First-principles data

r2SCAN meta-GGA run on Ag3Au4Sn in No. 139 finished: elastic constant (C11) = 140 GPa, elastic constant (C12) = 88.4 GPa, elastic constant (C13) = 113 GPa, elastic constant (C33) = 135 GPa, elastic constant (C44) = 41.0 GPa, elastic constant (C66) = 5.3 GPa
r2SCAN meta-GGA run on Sr2NiIrIn4 in No. 38 finished: elastic constant (C11) = 101 GPa, elastic constant (C12) = 62.5 GPa, elastic constant (C13) = 33.3 GPa, elastic constant (C22) = 106 GPa, elastic constant (C23) = 37.9 GPa, elastic constant (C33) = 62.7 GPa
r2SCAN meta-GGA run on Th6Cd23 in Fm-3m finished: elastic constant (C11) = 106 GPa, elastic constant (C12) = 55.3 GPa, elastic constant (C44) = 39.3 GPa
r2SCAN meta-GGA run on Fe2NiRuP2 in No. 26 finished: elastic constant (C11) = 348 GPa, elastic constant (C12) = 161 GPa, elastic constant (C13) = 174 GPa, elastic constant (C22) = 401 GPa, elastic constant (C23) = 146 GPa, elastic constant (C33) = 283 GPa